DFT results

When La2NBr3 in Ibam is calculated with r²SCAN+rVV10, the average volume per atom is 27 Å3/atom.
When TiPdAs in No. 189 is calculated with r2SCAN, the average volume per atom is 16 Å3/atom.
We ran r²SCAN+rVV10 on KAgO2 in Pmmm and found that its average volume per atom is 15 Å3/atom.
We ran r2SCAN on NaMgAlO3 in No. 12 and found that its average volume per atom is 9 Å3/atom.
We ran r²SCAN+rVV10 on SrMg2Br6 in No. 162 and found that its average volume per atom is 30 Å3/atom.
When MgNbO3 in No. 155 is calculated with r2SCAN, the average volume per atom is 11 Å3/atom.
We ran r2SCAN on Mn3Ge2Sb in Cmcm and found that its average volume per atom is 18 Å3/atom.
When C3O3N3Br3 in No. 42 is calculated with rev-vdW-DF2, the average volume per atom is 18 Å3/atom.
We ran r²SCAN+U on Al2V6O9 in No. 12 and found that its average volume per atom is 10 Å3/atom.
We ran HSE06+D3 on TiGeBr6 in No. 148 and found that its average volume per atom is 27 Å3/atom.
We ran r²SCAN+rVV10 on BaVN2I in No. 20 and found that its average volume per atom is 22 Å3/atom.
We ran r²SCAN+rVV10 on Rb2CuAsSe4 in Fddd and found that its average volume per atom is 29 Å3/atom.